Computed values

MnCo (R-3m, No. 166) (+2% uniaxial deformation along [11-20]) was studied in MACE-MPA-0 (machine-learned potential), where its atomic volume equals 10.9 Å³/atom.

Ca2OsH6 (Fm-3m, No. 225) was studied in DFT-HSE06, where its calculated VBM–CBM gap equals 4.06 eV.

Within PET-OMAD-S (machine-learned potential), NbSi2C2Sn (P3m1, No. 156) is found to have a formation energy per atom of 0.37 eV atom⁻¹.

HgMgSeTe (R3m, No. 160) (sheared by +6.75% between the [11-20] and [0001] axes) was studied in CHGNet 0.3.0+D3(BJ) (machine-learned potential) (remark: doubtful: it relaxed to a cell whose proportions differ from the given one's by over 8%; without LO-TO splitting), where its highest phonon wavenumber at q = 0 (without LO–TO splitting) equals 238 cm⁻¹.

Within TPSS, Pb2Ge5C (P3m1, No. 156) is found to have a calculated VBM–CBM gap of 0.00 eV.

Within GFN1-xTB (tight binding), In4P3N (P-43m, No. 215) is found to have an arithmetic mean of the Voigt and Reuss shear moduli of 24.71 GPa, an aggregate Young's modulus Y (VRH) of 66.05 GPa, a C11 of 91.64 GPa, a C12 of 55.25 GPa, a C44 of 30.33 GPa and a νH of 0.337.

Al2InGaO6 (R3, No. 146) ((0001)-plane biaxial strain: -2%) was studied in DFT-PBE, where its strain-induced change in total energy equals 12.36 meV per atom and its mean in-plane stress σ∥ (positive = tensile) equals -9.827 GPa.

Li3Te4TaO12 (P1, No. 1) was studied in DFT-PBE, where its distance from lithium to the furthest atom in its first coordination sphere equals 2.058 angstrom.

Within DFT-PBEsol, Sn2Zr2CGe3 (R3m, No. 160) is found to have a density of states within about 0.2 eV of the Fermi energy of 0.425 states/eV per atom.

Within DFT-r2SCAN, PbSnO2 (P21/m, No. 11) (remark: doubtful: it includes the strain energy of another functional's geometry) is found to have a formation energy per atom of -1.40 eV atom⁻¹.

TiAgAl2 (P4/mmm, No. 123) (P = 4.5 GPa) was studied in DFT (LDA), where its density of states within about 0.2 eV of the Fermi energy equals 0.465 states/eV per atom and its average band velocity magnitude at EF equals 4.689 10⁵ m/s.

Within RPBE, niobium nitride (Fm-3m, No. 225) is found to have a density of states within about 0.2 eV of the Fermi energy of 0.462 states/eV per atom and an average band velocity magnitude at EF of 8.530 10⁵ m/s.

potassium copper trichloride (Pm-3m, No. 221) (lattice parameters set to KCdCl3 values) was studied in revPBE+D3(BJ), where its magnetic moment equals 0.00 μ_B/atom.

Within DFT (LDA), bulk Janus 3R-MoSSe is found to have an atomic volume of 17.9 Å³/atom.

Within PBE+D3(BJ), ZrSSe (C2/m, No. 12) (+1.5% strain along [010], no Poisson relaxation) is found to have a mean nearest-neighbor separation of 2.594 angstrom, a shortest Se–neighbor distance in the first coordination shell of 2.676 angstrom and a distance from selenium to the furthest atom in its first coordination sphere of 2.708 angstrom.

Within DFT-PBE, Ba2MnS3 (P-6, No. 174) is found to have a formation energy per atom of -1.27 eV atom⁻¹.